{"compound": "Ag solute at the Σ9 (221)[1-10] STGB in fcc Rh", "system": "1.15 solute atoms/nm²", "method": "RPBE", "remark": "the same calculation in r2SCAN missed its lab check", "segregation energy from its most stable site in bulk Rh (negative if bound) (most stable site) [eV]": -0.32}
{"compound": "2H-aluminum nitride", "system": "(Y_Al + C_N) complex, charge 0, spin 1/2, about C3v symmetry, nucleus: Al with 4 N at 1.90 to 1.92 Å, 2.73 Å from the atom with the most spin", "method": "r²SCAN on HSE06 geometries", "quadrupole coupling eQVzz/h of ²⁷Al [MHz]": 2.93, "net spin on the atom (in its Voronoi cell) [electrons]": 0.004}
{"compound": "NH2 adsorbed on a bare amorphous HfO2 slab", "system": "molecularly adsorbed at 0.84 per nm²", "method": "rev-vdW-DF2//r²SCAN+rVV10", "remark": "not checked against measurements; one small patch, and a learned potential made the glass", "adsorption energy (negative if bound) [eV]": -1.78}
{"compound": "gas-phase dissociative ionization e⁻ + ZrCl4(NCMe) → ZrCl4 + MeCN⁺ + 2 e⁻", "system": "NCMe: acetonitrile", "method": "CCSD(T)//ωB97X-D3(BJ)", "remark": "not checked against measurements", "thermochemical threshold energy at 0 K [eV]": 12.87}
{"compound": "the reaction IrF6* + B* → IrF5* + BF* on Ir(211) precovered with 3.7 B per nm²", "system": "1.09 nm² cell", "method": "optB88-vdW//rev-vdW-DF2", "remark": "the same calculation in rev-vdW-DF2 missed its lab check on clean surfaces' barriers; the barrier may be too high, as the path starts above the reactants' lowest state", "activation barrier from the separately adsorbed reactants [eV]": 0.54}
{"compound": "rutile germanium dioxide", "system": "germanium-vacancy-assisted migration of germanium-site zirconium, path: the lowest for long-range travel along one line, charge -4", "method": "DFT-PBEsol", "remark": "a rival form or path lies close; not checked against measurements", "lowest principal value of the saddle's elastic dipole less the ground state's orientation average (positive if it expands the crystal) [eV]": -10.7, "middle principal value of the saddle's elastic dipole less the ground state's orientation average (positive if it expands the crystal) [eV]": -2.5, "highest principal value of the saddle's elastic dipole less the ground state's orientation average (positive if it expands the crystal) [eV]": 22.1}
{"compound": "SiO2(101) (α-cristobalite, 4.9 single silanols/nm²)", "system": "reaction O-Ta(OEt)4* + H2O → O-Ta(OH)(OEt)3* + EtOH (co-reactant's ligand exchange; following O-H* + Ta(OEt)5 → O-Ta(OEt)4* + EtOH; the grafted Ta is bonded to one O and one OH of the surface), 1.63 nm² supercell", "method": "RPBE//r²SCAN+rVV10", "remark": "r2SCAN+rVV10 missed its lab check on barriers; the path ends above the lowest product, and the step's own rise may be far lower", "overall barrier (largest rise from any state to a later one, desorption included) [eV]": 0.32}
{"compound": "SiCl2(OH)2···H2O precursor complex on the gas-phase protolysis pathway to SiCl(OH)3 + HCl", "system": "S = 0", "method": "PBE0-D3(BJ)//ωB97X-D3(BJ)", "remark": "not checked against measurements", "enthalpy at 298 K relative to the separated reactants [kJ/mol]": -31.1}
{"compound": "an extra C atom in amorphous Al60Ti40", "system": "in one cell, at the highest saddle of the easiest endless path, with nearby atoms Ti 1.97, Ti 1.97, Ti 2.00, Al 2.07 Å away", "method": "DFT-r2SCAN", "remark": "a learned potential made the glass; no mode is imaginary here, as the unstable one also moves the host", "vibrational frequency of C in the fixed host (lowest of three modes) [cm⁻¹]": 144, "vibrational frequency of C in the fixed host (middle of three modes) [cm⁻¹]": 565, "vibrational frequency of C in the fixed host (highest of three modes) [cm⁻¹]": 625}
{"compound": "HfZrO4", "space_group": "Pc", "system": "C on O's site next to Y on Zr's site, an ordered alloy, in its lowest form at each charge", "method": "DFT-HSE06", "remark": "not checked against measurements", "relaxation volume (charge +1, Fermi level at the valence band top) [Å³]": 9.9, "relaxation volume (charge +1, Fermi level at the conduction band bottom) [Å³]": 11.6, "slope of the formation energy with tensile biaxial strain in the (001) plane (charge +1, Fermi level at the valence band top) [meV/%]": -213, "slope of the formation energy with tensile strain under uniaxial stress along [100] (charge +1, Fermi level at the valence band top) [meV/%]": -6}
{"compound": "zinc-blende ZnSe", "system": "N_Se center, q = -1, without phonon-carrier scattering", "method": "r²SCAN + T-matrix and Boltzmann transport", "remark": "this method missed its lab check on dopants that give free carriers; the defect's scattering is probably a little low", "lattice thermal conductivity at 300 K (1e17 defects/cm³) [W/(m K)]": 18.2, "lattice thermal conductivity at 300 K (1e18 defects/cm³) [W/(m K)]": 18.1, "lattice thermal conductivity at 300 K (1e19 defects/cm³) [W/(m K)]": 17.6, "lattice thermal conductivity at 300 K (1e20 defects/cm³) [W/(m K)]": 14.6, "lattice thermal conductivity at 300 K (1e21 defects/cm³) [W/(m K)]": 8.16}
{"compound": "an O vacancy in amorphous InGaZnO4", "system": "mean over 4 sites with 1 Ga + 2 Zn around the O site, Fermi level at the conduction band minimum, against ½O2", "method": "DFT-HSE06", "remark": "a learned potential made the glass; not checked against measurements", "formation energy (charge +2) [eV]": 3.31}